| Crystal | Symmetry | Case | Functional | Remark | Result | lab value |
|---|---|---|---|---|---|---|
| zinc silicate | I-42m, no. 121 | (100) surface plane, film thickness 11.8 Å | DFT-HSE06 | - | theoretical band gap 4.11 eV | bulk Zn2SiO4 (willemite, R-3): band gap 5.4 eV |
| Ga2Al3As3Sb2 | Imm2 | (100) surface, 8.3 Å film | DFT-PBEsol | - | theoretical band gap 0.59 eV | - |
| SrPdCuAsSb | P4/nmm, no. 129 | (100) surface plane, film thickness 6.8 Å | DFT-r2SCAN | - | work function 3.93 eV | - |
| In6HgTe4 | P-1 | (110) surface, 12.1 Å film | MACE-MPA-0 (machine-learned potential) | - | surface energy 0.15 J/m² | - |
| B1 cadmium sulfide | - | titanium-on-cadmium substitution (Ti_Cd), 1 out of 27 | DFT-PBEsol | doubtful: the moment doesn't fit the electron count, so bands are partly filled on this k-mesh | net spin moment of the cell 1 μB; largest spin moment on one atom 0.781 μB | - |
| In4P3As | Pm, no. 6 | iron-on-indium substitution (Fe_In) (site 1 of 8), 1 out of 16 | HISS | doubtful | theoretical widest gap near the Fermi level 0.929 eV | - |
| CaMg2Ir | Cmcm, no. 63 | - | rMS-RPBEl | - | density of states within about 0.4 eV of the Fermi level 0.425 states/eV per atom | - |
| WMoIrAg | Pmma, no. 51 | (001) surface plane, film thickness 9.8 Å | r²SCAN+SOC | - | work function 4.19 eV | - |
| Ca5Ir3S6O6 | P-62m, no. 189 | - | DFT-HSE06 | - | theoretical band gap 0.00 eV | - |
| Ta6CrRu | I4/mmm, no. 139 | iron-on-ruthenium substitution (Fe_Ru), 1 out of 4 | DFT-r2SCAN | - | substitution energy 1.49 eV | - |
| Th3P4-type La3Se4 | - | iodine-on-selenium substitution (I_Se), 1 out of 16 | DFT-PBEsol | - | density of states within about 0.4 eV of the Fermi level 0.695 states/eV per atom | - |
| Co3Pt4Cu | P4/mmm | (110) surface, 3.8 Å film | DFT-r2SCAN | - | density of states within about 0.2 eV of the Fermi level 0.890 states/eV per atom; spin polarisation near the Fermi level -63.76 %; largest spin moment on one atom 2.313 μB | - |
| PdSe6Cl2 | P21/c | neutral Cl-on-Pd antisite, 36-atom cell | PBE0-1/3 | - | theoretical gap between filled and empty levels 1.562 eV; net spin moment of the cell 1 μB; largest spin moment on one atom 0.261 μB | - |
| CsAcTe2 | R-3m | Sb substituting for Te, 12.5% Sb | DFT-PBEsol | - | net spin moment of the cell 0.992 μB; largest spin moment on one atom 0.455 μB | - |
| Ga3Al3N4As2 | P3m1, no. 156 | - | DFT-r2SCAN | - | lattice constant a 3.400 Å; lattice constant c 17.09 Å | - |
| Cu2ZnGeS2Te2 | P1, no. 1 | - | DFT-r2SCAN | - | median energy of the optical transitions 3.641 eV | - |
| Ca2PbI6 | P-31m, no. 162 | neutral oxygen at an interstitial site (O_i), 27-atom simulation cell, with respect to the elemental phases | mBEEF | doubtful: it includes the strain energy of another functional's geometry | defect formation energy -0.57 eV | - |
| florenskyite (TiFeP) | - | (001) surface plane, film thickness 13.4 Å | DFT-r2SCAN | doubtful | density of states within about 0.2 eV of the Fermi level 0.490 states/eV per atom; spin polarisation near the Fermi level 9.18 %; largest spin moment on one atom 2.627 μB | - |
| NaFe2Sb2 | I4/mmm, no. 139 | (100) surface plane, film thickness 5.2 Å | DFT-PBEsol | - | net moment 0.92 μB per atom | - |
| Sc2Sb | P4/nmm | - | DFT-r2SCAN | - | energy of formation -0.91 eV per atom | - |
| CuZnRhO4 | Imma, no. 74 | neutral vacant zinc site (Va_Zn), 28-site supercell | DFT-r2SCAN | - | mean outward shift of the defect site's first shell of neighbours 0.108 Å; largest shift of a host atom 0.117 Å | - |
| CoPdNi2 | P-6m2 | Fe substituting for Pd, 1 in 9 | DFT-PBEsol | - | substitution energy -0.46 eV | - |
| V5Se2S2 | C2/m, no. 12 | - | MACE-MPA-0 (machine-learned potential) | - | highest zone-centre vibration of the computed cell 288.4 cm⁻¹; energy of mixing from V5Se4 and V5S4 in the I4/m structure 4.506 meV/atom | - |
| Zr10Mo10B2C13 | P-1, no. 2 | near configuration | r²SCAN+D3(BJ)-ATM | - | density of states within about 0.4 eV of the Fermi level 0.427 states/eV per atom | - |
| MgCd2ZnO4 | C2/m | (010) surface, 4.7 Å film | DFT-r2SCAN | - | surface energy 1.73 J/m² | - |
| LiMoOsAl | F-43m | In substituting for Al, 1 in 8 | DFT-HSE06 | - | density of states within about 0.4 eV of the Fermi level 0.097 states/eV per atom | - |
| Bi2Te2Se | P21/m | (010) surface, 8.7 Å film | DFT (LDA) | - | ionization potential 5.43 eV | - |
| Sc4SiTe3 | I4/mmm, no. 139 | - | MACE-MPA-0 (machine-learned potential) | - | volume 24.5 Å³ per atom | - |
| Mn6Co5Ni | Immm | (001) surface, 6.0 Å film | r²SCAN+rVV10 | - | work function 4.50 eV | - |
| Sn4GeSi3 | Amm2, no. 38 | neutral germanium on the silicon site (Ge_Si) (next to 2 Si and 2 Sn), 32-atom simulation cell, with respect to the elemental phases | DFT-PBEsol | - | defect formation energy -0.11 eV | - |
| In3AlAs2Sb2 | P3m1 | (11-20) surface, 10.9 Å film | HISS+SOC | - | theoretical band gap 1.43 eV | - |
| PbO2 | I4/m | (100) surface, 11.2 Å film | DFT-HSE06 | - | ionization potential 8.17 eV | - |